Computed values

AlGaN2 (space group P3m1), (11-20) surface, 7.9 Å film by PBEsol => average nearest-neighbor distance 1.863 Å, slab thickness d between the centres of the outermost atoms 6.433 Å, closest atom–atom distance 1.780 Å
boron nitride (space group P-6m2), freestanding sheet, 3-layer slab by rVV10 => average nearest-neighbor distance 1.455 Å, geometric thickness (center to center of the outermost atoms) 6.678 Å, mean interlayer d-spacing 3.338 Å
Mo₃SSe₇W (space group Cm), freestanding sheet, 2-layer slab by r2SCAN+D3(BJ) => average nearest-neighbor distance 2.494 Å, geometric thickness (center to center of the outermost atoms) 9.898 Å, mean interlayer d-spacing 6.500 Å
dhcp cobalt, (0001) surface plane, 9.9 Å thick layer by PBEsol => average nearest-neighbor distance 2.406 Å, slab thickness d between the centres of the outermost atoms 7.870 Å, closest atom–atom distance 2.394 Å
CdZnTe2 (space group P3m1), (11-20) surface, 6.8 Å film by PBE => average nearest-neighbor distance 2.695 Å, slab thickness d between the centres of the outermost atoms 5.096 Å, closest atom–atom distance 2.603 Å
MoTi (space group Cmmm), (010) surface plane, 11.5 Å thick layer by LDA => average nearest-neighbor distance 2.612 Å, slab thickness d between the centres of the outermost atoms 9.183 Å, closest atom–atom distance 2.609 Å
CoCu (space group P-6m2), (11-20) surface plane, 7.4 Å thick layer by PBEsol => average nearest-neighbor distance 2.353 Å, slab thickness d between the centres of the outermost atoms 6.114 Å, closest atom–atom distance 2.278 Å
3R-molybdenum ditelluride, freestanding sheet, 3-layer slab by rev-vdW-DF2 => average nearest-neighbor distance 2.730 Å, geometric thickness (center to center of the outermost atoms) 17.71 Å, mean interlayer d-spacing 7.045 Å